{"formula": "Sc3VO6", "sg": "R-3", "xc": "r²SCAN+U", "remark": "not an altermagnet", "current spin polarization along the optimal direction [%]": 0.00, "maximal altermagnetic spin-splitting energy [eV]": 0.00, "average altermagnetic spin splitting [eV]": 0.000}
{"formula": "YCo", "sg": "P63/mmc", "xc": "DFT-r2SCAN", "remark": "not an altermagnet", "current spin polarization along the optimal direction [%]": 0.00, "maximal altermagnetic spin-splitting energy [eV]": 0.00, "average altermagnetic spin splitting [eV]": 0.000}
{"formula": "Sc2TcO5", "sg": "C2/c", "xc": "DFT-r2SCAN", "remark": "not an altermagnet", "current spin polarization along the optimal direction [%]": 0.00, "maximal altermagnetic spin-splitting energy [eV]": 0.00, "average altermagnetic spin splitting [eV]": 0.000}
{"formula": "HgCuO2", "sg": "P2_1/c", "xc": "r²SCAN+U", "remark": "not an altermagnet", "current spin polarization along the optimal direction [%]": 0.00, "maximal altermagnetic spin-splitting energy [eV]": 0.00, "average altermagnetic spin splitting [eV]": 0.000}
{"formula": "Ga4Fe2Mo", "sg": "I4/mmm", "xc": "DFT-r2SCAN", "remark": "not an altermagnet", "current spin polarization along the optimal direction [%]": 0.00, "maximal altermagnetic spin-splitting energy [eV]": 0.00, "average altermagnetic spin splitting [eV]": 0.000}
{"formula": "Ce2O3", "sg": "P-3m1", "xc": "r²SCAN+U", "remark": "not an altermagnet", "current spin polarization along the optimal direction [%]": 0.00, "maximal altermagnetic spin-splitting energy [eV]": 0.00, "average altermagnetic spin splitting [eV]": 0.000}
{"formula": "CoV2O5", "sg": "C2/c", "xc": "r²SCAN+U", "remark": "not an altermagnet", "current spin polarization along the optimal direction [%]": 0.00, "maximal altermagnetic spin-splitting energy [eV]": 0.00, "average altermagnetic spin splitting [eV]": 0.000}
{"formula": "Ti2Fe3Li5O10", "sg": "P1", "xc": "r²SCAN+U", "current spin polarization along the optimal direction [%]": 0.00, "maximal altermagnetic spin-splitting energy [eV]": 0.00, "average altermagnetic spin splitting [eV]": 0.000}
{"formula": "CrYS3", "sg": "R3c", "xc": "DFT-r2SCAN", "current spin polarization along the optimal direction [%]": 0.00, "maximal altermagnetic spin-splitting energy [eV]": 0.00, "average altermagnetic spin splitting [eV]": 0.000, "E(lowest non-altermagnetic order) − E(lowest altermagnetic order) [meV per magnetic atom]": -9.5}
{"formula": "MoBr3", "sg": "R-3c", "xc": "r²SCAN+U+rVV10", "remark": "not an altermagnet", "current spin polarization along the optimal direction [%]": 0.00, "maximal altermagnetic spin-splitting energy [eV]": 0.00, "average altermagnetic spin splitting [eV]": 0.000}
{"formula": "Ni3Mn2Th", "sg": "Cmmm", "xc": "DFT-r2SCAN", "remark": "not an altermagnet", "current spin polarization along the optimal direction [%]": 0.00, "maximal altermagnetic spin-splitting energy [eV]": 0.00, "average altermagnetic spin splitting [eV]": 0.000}
{"formula": "MnNiO3", "sg": "Pnna", "xc": "r²SCAN+U", "remark": "not an altermagnet", "current spin polarization along the optimal direction [%]": 0.00, "maximal altermagnetic spin-splitting energy [eV]": 0.00, "average altermagnetic spin splitting [eV]": 0.000}
{"formula": "ZnNi2O4", "sg": "I41/amd", "xc": "r²SCAN+U", "remark": "not an altermagnet, but too close in energy to one to be ranked", "current spin polarization along the optimal direction [%]": 0.00, "maximal altermagnetic spin-splitting energy [eV]": 0.00, "average altermagnetic spin splitting [eV]": 0.000}
{"formula": "Ga4ZnFe2", "sg": "I4/mmm", "xc": "DFT-r2SCAN", "current spin polarization along the optimal direction [%]": 12, "maximal altermagnetic spin-splitting energy [eV]": 0.75, "average altermagnetic spin splitting [eV]": 0.215, "E(lowest non-altermagnetic order) − E(lowest altermagnetic order) [meV per magnetic atom]": 37.4}
{"formula": "MnTeO4", "sg": "I41md", "xc": "r²SCAN+U", "remark": "not an altermagnet", "current spin polarization along the optimal direction [%]": 0.00, "maximal altermagnetic spin-splitting energy [eV]": 0.00, "average altermagnetic spin splitting [eV]": 0.000}
{"formula": "MoBO3", "sg": "R-3c", "xc": "r²SCAN+U", "remark": "not an altermagnet", "current spin polarization along the optimal direction [%]": 0.00, "maximal altermagnetic spin-splitting energy [eV]": 0.00, "average altermagnetic spin splitting [eV]": 0.000}